Calculated properties

Formula; Space group; System; Theory; Remark; Result
HMe-amd adsorbed on Al/Rh-terminated RhAl(110); -; HMe-amd: N,N'-dimethylacetamidine; rev-vdW-DF2; this method missed its lab check; "energy of adsorption (negative = exothermic) -1.38 eV; E_form (ref. CH4(g), NH3(g), H2(g)) 3.16 eV"
InGaZnO4; P2/m; Ga on Zn's site next to Li on Zn's site, with its cations ordered, in its lowest form at each charge; HSE06; not checked against measurements; "change in defect formation energy at -1.5% volumetric strain under hydrostatic deformation, charge state 0 -81 meV; change in defect formation energy at +1.5% volumetric strain under hydrostatic deformation, charge state 0 71 meV; formation energy at -2% (001) biaxial strain relative to the unstrained crystal, q = 0 -74 meV; formation energy at +2% (001) biaxial strain relative to the unstrained crystal, q = 0 45 meV; ΔE^f (q = 0, σ ∥ [100], ε = -1%) -13 meV; ΔE^f (q = 0, σ ∥ [100], ε = +1%) 12 meV"
a-Si3N4 slab terminated by NH2 (4.3 nm⁻²) and NH (4.3 nm⁻²); -; "reaction Mo(CO)6 → Mo(CO)5* + CO at a full inhibitor layer of butanoic acid (bound by nPrCOOH + NH2* → C4H7O2* + NH3; 4.3 per nm²), less one molecule per cell,, 1.16 nm² cell, gas at 10 Pa"; transition-state theory on ωB97M-V//r²SCAN+rVV10; "not checked against measurements; an unconfirmed saddle; its edge-sharing tetrahedra may be unusually reactive; one patch of a glass that a learned potential made; the slab has a lower form; with estimated vibrations"; base-10 logarithm of the unimolecular rate constant from the adsorbed state in s⁻¹ at 250 °C -3.6
amorphous In-Ga-O with In:Ga = 1:1; -; "O atom (bonded to 3 Ga; 3.85 Å from the defect) at interstitial H (charge -1; as H on metal; nearest metals Ga at 1.7 Å, Ga at 2.2 Å, In at 2.3 Å, In at 2.9 Å and Ga at 3.1 Å)"; HSE06 on r²SCAN geometries; "such values missed their lab check; a learned potential made the glass; usually not the lowest form at this charge; includes a lasting rearrangement of the glass"; ¹⁷O NMR quadrupolar coupling parameter C_Q 5.14 MHz
freestanding Hf0.5Zr0.5O2 membrane with (112) faces and 8 cation layers, derived from the tetragonal P42/nmc polymorph; -; indexed on a 3.6 × 3.6 × 5.2 Å cell, Hf and Zr in alternate planes, with 1 × (O replaced by NH) on each face per 37 Å² cell; one-shot HSE06 on r²SCAN+rVV10 orbitals and geometries; "not checked against measurements; it may have no barrier to the lower form; rough, as the bare film leaves this phase; only metastable"; ΔE per O → NH substitution vs. the bare slab (NH3 in, H2O out, negative if favorable) 1.363 eV
clean (0001) surface of ruthenium; -; "MoCl5 adsorbed on a full inhibitor layer of butylphosphonic acid (bound by BuPO3H2 → PC4H10O3* + ½ H2; 5.7 per nm²), 1.57 nm² cell"; rev-vdW-DF2//r²SCAN+rVV10; "not checked against measurements; the adsorbed precursor is ionized, so this holds only at about one per cell; the reference layer relaxed to a lower form"; molecular adsorption energy, E(surface + molecule) − E(surface) − E(molecule) -1.48 eV
α-Al2O3; R-3c; interstitial W, charge +1, spin 1/2, about Ci symmetry, nucleus: O with 4 Al at 1.87 to 2.20 Å and 1 W at 2.13 Å, 2.13 Å from the atom with the most spin, mean of 2 alike; r²SCAN on HSE06 geometries; in a test radical the isotropic part was over 25% off the all-electron value; "isotropic ¹⁷O HFCC -2.24 MHz; uniaxial hyperfine constant b of the oxygen-17 nucleus (A∥ = a + 2b) -4.13 MHz"
Ti/C49-TiSi2(021) (atomic adlayer, Si-terminated substrate, a < c < b); -; 1.36 nm² cell; rev-vdW-DF2; "lies above a mixture of thinner and denser layers in rev-vdW-DF2; the program warned about an electronic state"; "electron work function at a surface coverage of 11.1 nm⁻² 4.00 eV; mean Bader charge per adsorbate at 11.1 per nm² 0.59 e; electron work function at a surface coverage of 12.5 nm⁻² 3.86 eV; mean Bader charge per adsorbate at 12.5 per nm² 0.48 e; electron work function at a surface coverage of 14.7 nm⁻² 3.70 eV; mean Bader charge per adsorbate at 14.7 per nm² 0.43 e"
amorphous mixed oxide of indium, gallium and zinc in the atomic proportions 3:1:1; -; "O atom (bonded to 2 In and 1 Zn; 2.84 Å from the defect) at interstitial H (charge +1; as a hydroxyl; nearest metals Ga at 2.4 Å, Zn at 2.7 Å, Zn at 2.8 Å, Zn at 2.9 Å and Ga at 3.0 Å)"; r²SCAN; "such values missed their lab check; a learned potential made the glass"; "¹⁷O NMR quadrupolar coupling parameter C_Q 5.46 MHz; EFG tensor asymmetry 0.29"
reaction Pt(acac)* → Pt* + acac* on Si-terminated PtSi(011) (axes b < a < c); -; acac: acetylacetonate; harmonic transition-state theory on optB88-vdW//rev-vdW-DF2; the same calculation in rev-vdW-DF2 missed its lab check on barriers; "200 °C forward rate constant, log10(k/s⁻¹) 8.0; 300 °C forward rate constant, log10(k/s⁻¹) 8.9; 400 °C forward rate constant, log10(k/s⁻¹) 9.6; common logarithm of the rate constant of the back reaction in s⁻¹ per site, at 300 °C and unit coverages 10.9"
gas-phase dissociation WO2(OEt)2 → WO(OEt)2 + O; -; -; B2GP-PLYP-D3(BJ)//ωB97X-D3(BJ); not checked against measurements; ΔE_diss(0 K) 7.07 eV
aqueous cleavage of the Si-N bond of Si(OPO(OH)2)(OH)2-NHSiH3 (a cluster model of nitride in phosphoric acid) by OH⁻; -; 3 further explicit waters, etchant at 1 mol/L, associative path; ωB97M-V/SMD//B3LYP-D4; "this method missed its lab check; ωB97M-V's Si-N barriers are far below those from measured etch rates"; "free energy of activation ΔG_act (25 °C, max. rise from reactants or any prior minimum) 57.6 kJ mol⁻¹; log10 of the Eyring rate constant per bond (s⁻¹) at 25 °C and 1 M etchant 2.7"
Ti-alloyed polar Pca2₁ ZrO2 with Ti on 6.25% of cation sites; -; (111) film at 0% biaxial strain, one quasi-random Zr30Ti2O64 cell, uniform polarization reversal with oxygen crossing the cation planes, through Pbcm; HSE06 on r²SCAN+rVV10 geometries; -; theoretical energy band gap (at the transition state) 4.74 eV
amorphous In-Zn-O with In:Zn = 1:2; -; "Zn atom (bonded to 4 O; 3.66 Å from the defect) at an O vacancy holding one H (charge +1; as H on metal; the missing O was bonded to 1 In and 2 Zn; nearest metals Zn at 1.9 Å, In at 2.0 Å, Zn at 2.0 Å, In at 3.2 Å and Zn at 3.3 Å)"; LAK on r²SCAN geometries; "such values missed their lab check; a learned potential made the glass"; C_Q(⁶⁷Zn) 31.4 MHz
Σ19 (116)[1-10] symmetric tilt grain boundary in fcc Rh; -; -; LAK + Landauer transport; "the same calculation in r2SCAN missed its lab check; may depend on the cell's size; may include another fault beside the boundary"; "Sharvin-corrected specific resistance 0.436 fΩ m²; average probability of electron reflection 51.1 %; Landauer G/A 1.171 ×10¹⁵ S/m²"
a-SiO2 on (010)-oriented β-Ga2O3; -; "O atom (bonded to 1 Si at 1.59 Å and 1 Ga at 1.82 Å with an angle of 157°; 1.0 Å into the β-Ga2O3 from the interface) in a stack"; PBEsol ΔSCF on HSE06 geometries; "atoms' shifts narrowly missed their lab check; one small model of the interface"; "O 1s XPS chemical shift from the mean line in the interior of the β-Ga2O3 layer -0.83 eV; initial-state part of the O 1s shift (relative to the mean line inside the β-Ga2O3) -1.45 eV; final-state (screening) part of the O 1s shift (relative to the mean line inside the β-Ga2O3) 0.62 eV"